DFT results

formula & space group & case & theory & remark & isotropic ²⁷Al hyperfine coupling a [MHz] & axial ²⁷Al hyperfine coupling b (A∥ = a + 2b) [MHz] \\
\hline
wurtzite AlN & P63mc, No. 186 & Zr–Hf defect pair (ZrAl–HfAl), charge +1, spin 1/2, about C1 symmetry, nucleus: Al with 4 N at 1.86 to 1.90 Å, 3.15 Å from the atom with the most spin & PBEsol on HSE06 geometries & the isotropic part lacks core polarization & 14.7 & 0.72 \\
α-Al2O3 & R-3c & Zn on Al's site next to a vacancy of O, charge 0, spin 1/2, about C1 symmetry, nucleus: Al with 5 O at 1.79 to 1.98 Å, 2.79 Å from the atom with the most spin & r2SCAN on HSE06 geometries & the isotropic part lacks core polarization & 21.9 & 4.76 \\